crystal	space group	system	theory	remark	result
non-crystalline InGaZnO$_{4}$	-	Ga atom (bonded to 4 O and 1 H; to 5 O without the defect; 1.82 Å from the defect) at an O vacancy holding two H (charge 0; as two H on metals; the missing O was bonded to 1 In and 2 Ga; nearest metals Ga at 2.0 Å, Ga at 2.0 Å, In at 2.4 Å, Zn at 2.9 Å and Zn at 3.0 Å)	DFT-r2SCAN	such values missed their lab check; a learned potential made the glass	⁷¹Ga C_Q 15.8 MHz; quadrupolar asymmetry 0.31
amorphous In-Zn mixed oxide with a molar In-to-Zn ratio of 1:3	-	O atom (neighbours Zn at 2.03 Å (which has 5 O), In at 2.04 Å (5 O), Zn at 2.05 Å (4 O), Zn at 2.11 Å (4 O); 2.87 Å from the defect) at interstitial H (charge -1; as H on metal; nearest metals Zn at 1.7 Å, Zn at 1.8 Å, In at 2.7 Å, Zn at 2.7 Å and Zn at 2.9 Å)	LAK ΔSCF on r²SCAN geometries	not checked against measurements; a learned potential made the glass; usually not the lowest form at this charge; without the cell's charged background, about 0.2 eV higher per unit of positive charge	E$_{B}$(O 1s) − ⟨E$_{B}$(O 1s, defect-free film)⟩ 0.11 eV
gallium–platinum neutral-atom pair in isolation	-	lowest electronic state found	scalar-relativistic r²SCAN	-	energy of the second-lowest electron configuration found relative to the lowest at r = 0.35 Å 0.86 eV; energy of the second-lowest electron configuration found relative to the lowest at r = 0.45 Å 0.47 eV; energy of the second-lowest electron configuration found relative to the lowest at r = 1.1 Å 0.09 eV; energy of the second-lowest electron configuration found relative to the lowest at r = 2 Å 0.90 eV
amorphous indium gallium zinc oxide with an atomic ratio of In:Ga:Zn = 3:1:2	-	O atom (neighbours Zn at 1.95 Å (which has 4 O), Zn at 2.14 Å (4 O), In at 2.16 Å (5 O), In at 2.25 Å (5 O); 2.63 Å from the defect) at an O vacancy (charge 0; the missing O was bonded to 1 In and 3 Zn; nearest metals In at 1.7 Å, Zn at 2.0 Å, Zn at 2.3 Å, Zn at 2.5 Å and Zn at 3.4 Å)	HSE06 ΔSCF on r²SCAN geometries	not checked against measurements; a learned potential made the glass; it may ionize in a larger cell	E$_{B}$(O 1s) − ⟨E$_{B}$(O 1s, defect-free film)⟩ -0.21 eV
rutile-type TiO$_{2}$	-	(001) film strained 25% of the way to the lattice of RuO2, space group P42/mnm, the ideal rutile cell's axes a ≤ b	r²SCAN+rVV10	not checked against measurements	a-axis lattice constant 4.554 Å; length of lattice vector b 4.554 Å; c lattice parameter 2.963 Å; V per formula unit 30.73 Å3
Y–O bond cleavage in Y(OH)F(H$_{2}$O)-OY(OH)$_{2}$(H$_{2}$O) (a cluster model of Y$_{2}$O$_{3}$) by H$_{2}$O$_{2}$ in aqueous solution with the reagent's O–O bond left intact	-	3 further explicit waters, etchant at 1 mol/L, a path on which the metal first binds the new group	LC-ωPBE-D3(BJ)/SMD//B3LYP-D4	this method missed its lab check; includes the metal's uptake of water; the metal may hold too few waters; forms with a further bridge, which can be much lower, were left out	ΔG(separated reactants → reactant complex) at 25 °C -52.2 kJ/mol; first transition-state free energy with respect to infinitely separated reactants (yttrium–oxygen bond formation and hydrogen transfer, 25 °C) -35.8 kJ/mol; Gibbs free energy of the intermediate (bond intact, new non-water ligand on the metal) relative to the separated reactants at 25 °C -76.7 kJ/mol; Gibbs energy at 25 °C of the second transition state, where the yttrium–oxygen bond breaks, referenced to infinitely separated reactants -40.5 kJ/mol; relative Gibbs energy of the post-reaction complex (25 °C, separated reactants as zero) -45.5 kJ/mol
post-reactive complex for IrCl(CO)$_{3}$ + Al(CH$_{3}$)$_{3}$ → Ir(CH$_{3}$)(CO)$_{3}$ + Al(CH$_{3}$)$_{2}$Cl (ligand exchange, gas phase)	-	singlet	ωB97X-D3(BJ)	-	Al–Cl distance (bond formed in the reaction) 2.17 Å; bond order (Mayer) of the Al–Cl bond formed on going from reactants to products 1.00
bare (0001)-oriented ruthenium surface	-	ordered monolayer of the thiol C6H6S (R-SH → RS* + ½ H2, R = phenyl), 3.97 molecules per nm², 2 per cell	rev-vdW-DF2	this kind of calculation missed its lab check	height of the monolayer's topmost atom above that of the uncoated surface, excluding hydrogen atoms 6.2 Å
ordered GeSe$_{0.75}$S$_{0.25}$	P-1	As at the Ge position, an ordered alloy, on the 2i site with 1 S + 2 Se neighbours at a mean 2.53 Å	DFT-HSE06	this method missed its lab check	charge-state transition level (+1/-1) referenced to the VBM 0.91 eV; charge-state transition level (+1/-1) under the CBM 0.56 eV
clean SrO-terminated (001) surface of tetragonal SrTiO$_{3}$	-	etch step PF3(g) → F (on 3 Sr and 1 Ti) + PF2 (on 1 O and 2 Sr) (PF3 breaking its P-F bond), 1.21 nm² cell	ωB97M-V//r²SCAN+rVV10	not checked against measurements; the path starts from an adduct; the saddle covers only a later part of the step; the saddle may be that of another motion	E$_{a}$ from the initial state of the path 0.09 eV; energy of the transition state relative to the isolated reactants -2.76 eV; overall barrier height, max(E$_{j}$ − E$_{i}$) for state j after state i 0.09 eV
gas-phase dissociation (CH2SiCl2)2 → C2H4Cl3Si2 (SMILES Cl[Si]1C[Si](Cl)(Cl)C1) + Cl	-	parent molecule: 1,1,3,3-tetrachloro-1,3-disilacyclobutane	CCSD(T)//ωB97X-D3(BJ)	not checked against measurements	bond dissociation energy at 0 K 4.73 eV
monoclinic HfO$_{2}$	P2$_{1}$/c	Ba at the Hf position	r²SCAN with HSE06 band edges + a polaron self-interaction correction	the host's gap may be too narrow; the carriers probably lie mostly on the host's atoms	charge-state transition level (-1/-2) referenced to the VBM 1.80 eV; charge-state transition level (-1/-2) under the CBM 3.89 eV
amorphous Al$_{2}$O$_{3}$ surface at a coverage of 7.2 OH per nm²	-	surface Al atom (bonded to 5 O, and to O of the adsorbate; 1.9 Å below the adsorbate-free surface's top heavy atom) beside intact adsorbed acetic acid, coverage 0.90 per nm²	r²SCAN ΔSCF on r²SCAN+rVV10 geometries	one small patch, and a learned potential made the glass; the surface is metastable, as it has a lower form; its calibration, in a metal, may not carry over	binding energy E$_{b}$ of the aluminum 2p3/2 level with respect to the vacuum level of the surface without adsorbates (calibrated to one measured line) 79.90 eV
amorphous In-Ga mixed oxide with a molar In-to-Ga ratio of 3:1	-	O atom (bonded to 1 In and 2 Ga; 2.29 Å from the defect) at interstitial H (charge -1; as H on metal; nearest metals In at 1.8 Å, In at 1.9 Å, Ga at 2.8 Å, Ga at 3.0 Å and Ga at 3.7 Å)	DFT-r2SCAN	such values missed their lab check; a learned potential made the glass; usually not the lowest form at this charge	¹⁷O quadrupole coupling C_Q (eQV_zz/h) -5.65 MHz; quadrupolar asymmetry 0.59
amorphous indium gallium zinc oxide with an atomic ratio of In:Ga:Zn = 2:2:1	-	O atom (neighbours In at 2.02 Å (which has 5 O), In at 2.06 Å (5 O), In at 2.32 Å (6 O)), defect-free, quenched sample 3, 1 eV broadening, energy scale calibrated to ZnO's measured peak	LAK with a full core hole on r²SCAN geometries	such values missed their lab check; a learned potential made the glass	onset energy of the oxygen K-edge NEXAFS spectrum at the 0.25 Mb level 530.79 eV; centroid energy of the O K-edge absorption spectrum between 528 and 548 eV 538.14 eV; O K-edge XAS peak position (1st of 2 peaks) 532.3 eV; hν at the 2nd of 2 O K-edge absorption maxima 537.1 eV
amorphous indium gallium zinc oxide with an atomic ratio of In:Ga:Zn = 1:1:2	-	O atom (neighbours Ga at 1.84 Å (which has 4 O), Zn at 2.06 Å (5 O), Zn at 2.08 Å (5 O), Zn at 2.15 Å (4 O)), defect-free, quenched sample 3, 1 eV broadening, energy scale calibrated to ZnO's measured peak	LAK with a full core hole on r²SCAN geometries	such values missed their lab check; a learned potential made the glass	onset energy of the oxygen K-edge NEXAFS spectrum at the 0.25 Mb level 532.02 eV; centroid energy of the O K-edge absorption spectrum between 528 and 548 eV 538.28 eV; O K-edge XAS peak position (1st of 2 peaks) 535.8 eV; hν at the 2nd of 2 O K-edge absorption maxima 540.3 eV
clean TiN(100)	-	C atom (bonded to 2 F and C, and to Ti of the surface; one of 2 alike) of intact adsorbed hexafluorobutadiene, coverage 0.86 per nm²	r²SCAN+rVV10	partly dissociated, with a bond stretched by over 18%; at best metastable, as a reacted form is lower	distance from C to its nearest bonded F neighbour 1.37 Å; longest C–F bond length 1.56 Å; bond length d(C-C) 1.48 Å; distance from adsorbate C to the bonded surface Ti atom 2.26 Å; vertical position with respect to the top non-H surface atom prior to adsorption 2.1 Å
solid C14H42Si7 (SMILES C[Si](C)(C)[Si]1([Si](C)(C)C)[Si](C)(C)[Si](C)(C)[Si](C)(C)[Si]1(C)C)	-	molecular crystal, space group C2, 2 formula units per primitive cell	r²SCAN+rVV10//rev-vdW-DF2	the same calculation in rev-vdW-DF2 missed its lab check on differences between like compounds	vibrationless sublimation energy Δ$_{sub}$E at 0 K 118.4 kJ/mol; subl. enthalpy (298 K, ΔE$_{static}$ − 2RT approximation) 113.4 kJ/mol
CaF2	Fm-3m	(211) surface, fluorite-type structure, 15.5 Å slab, relaxed in the 1×1 cell, cut between atomic planes 1.11 Å apart, with Ca and F outermost on both sides, for the F atom 2.18 Å below the outermost atom	DFT-r2SCAN	may depend on the slab's thickness	out-of-plane displacement Δz from the bulk site (positive outward) -0.03 Å; in-plane displacement from the bulk position 0.03 Å; net Bader charge -0.85 e; shortest fluorine-calcium distance 2.311 Å
amorphous indium gallium zinc oxide with an atomic ratio of In:Ga:Zn = 2:1:2	-	O vacancy (charge +1; the missing O was bonded to 3 In and 1 Zn; nearest metals In at 2.0 Å, Zn at 2.1 Å, In at 2.2 Å, In at 2.6 Å and Zn at 3.6 Å)	DFT-r2SCAN	not checked against measurements; a learned potential made the glass; this form is never the stable one in HSE06	standard deviation of the complete electron paramagnetic resonance line shape from hyperfine coupling to indium, gallium and hydrogen nuclei 361.9 mT; residual In, Ga and H hyperfine-induced ESR width without the dominant nucleus (SD of the full spectrum about its centre) 12.8 mT; effective fraction of the ~160-atom cell over which the spin is delocalised (participation ratio) 0.047
Pd$_{3}$Ca$_{2}$Ge	R-3m	-	LAK	not checked against measurements	resistivity–mean free path product for transport along a, constant-λ approximation 32.9 ×10⁻¹⁶ Ω m²; product of bulk resistivity and electron mean free path for current along c, with constant mean free path 16.8 ×10⁻¹⁶ Ω m²; directionally averaged resistivity–mean free path product, constant-λ approximation 25.0 ×10⁻¹⁶ Ω m²
electron-induced loss of a singly charged chlorine cation from gas-phase RuCl2(NH2) leaving neutral RuCl(NH2) and 2 free electrons	-	-	CCSD(T)//ωB97X-D3(BJ)	not checked against measurements	thermodynamic energy threshold E$_{thr}$ at 0 K 15.96 eV
elementary step NCCN* + * → CCN* + N* on Rh(211)	-	-	rev-vdW-DF2	this method missed its lab check	forward activation barrier from the adsorbed reactant 0.96 eV
the reaction W(N(CH3)2)2* → W(CH3NCH2)(N(CH3)2)* + H* on W(110)	-	-	rev-vdW-DF2	this method missed its lab check	forward activation barrier from the adsorbed reactant 0.94 eV